Within PBEsol, the (100) face of Nb3B2 (P4/mbm) is found to have a surface energy of 3.50 J/m².
The (100) surface of CoSi3P3 (P21) (no spin) was studied in r2SCAN (remark: may be polar), where its surface energy equals 1.41 J/m².
The (104) surface of Sc4RhIn3 (P4/mmm) was studied in r2SCAN, where its surface energy equals 1.15 J/m².
Within r2SCAN, the (111) face of MgCu2Ga3 (P4mm) is found to have a surface energy of 0.89 J/m².
The (110) face of MgCd2ZnSe4 (I-4) was studied in r2SCAN+rVV10, where its surface energy equals 0.53 J/m².
The (100) surface of Ca2SiB2O7 (P-421m) was studied in r2SCAN, where its surface energy equals 0.95 J/m².
Within r2SCAN, the (001) face of Mn5Fe5Si6 (Amm2) is found to have a surface energy of 2.02 J/m².
The (201) face of Pr2NiGa12 (P4/nbm) (without spin polarization) was studied in r2SCAN, where its surface energy equals 0.96 J/m².
The (121) face of Sr3SiO (Pnma) was studied in r2SCAN+rVV10, where its surface energy equals 0.81 J/m².
Within r2SCAN, the (01-15) face of Ca2Pd3Cu (R-3m) is found to have a surface energy of 1.18 J/m².
The (111) surface of SnGe7 (P-43m) was studied in r2SCAN, where its surface energy equals 1.12 J/m².
The (130) surface of CsAlTe3 (P21/c) was studied in r2SCAN+rVV10, where its surface energy equals 0.23 J/m².
The (001) surface of BaZn2O3 (Cmcm) was studied in r2SCAN, where its surface energy equals 0.79 J/m².
The (1-31) face of Zr15SnO32 (P1) was studied in r2SCAN, where its surface energy equals 1.36 J/m².
Within r2SCAN, the (121) face of NiInO3 (Pnma) is found to have a surface energy of 1.25 J/m².
The (310) face of Zr4RuPd (I422) was studied in r2SCAN, where its surface energy equals 1.72 J/m².
Within r2SCAN, the (100) surface of MgTi3 (Pm-3m) is found to have a surface energy of 1.54 J/m².
The (100) surface of YCuO3 (Pnma) was studied in r2SCAN, where its surface energy equals 1.17 J/m².
Within r2SCAN+U, the (100) surface of CuV2O6 (P-1) is found to have a surface energy of 0.55 J/m².
The (111) surface of RuAl3 (P42/mnm) was studied in r2SCAN+rVV10, where its surface energy equals 1.87 J/m².
The (021) face of TbPdGe (Imm2) was studied in r2SCAN, where its surface energy equals 1.35 J/m².
Within r2SCAN+U, the (111) face of Cu2CoTeO6 (I2_12_12_1) is found to have a surface energy of 1.09 J/m².
Within r2SCAN, the (111) face of In4SiS4 (Pa-3) (remark: may be polar) is found to have a surface energy of 0.69 J/m².
The (130) face of TcIr2 (Cmcm) was studied in r2SCAN, where its surface energy equals 3.14 J/m².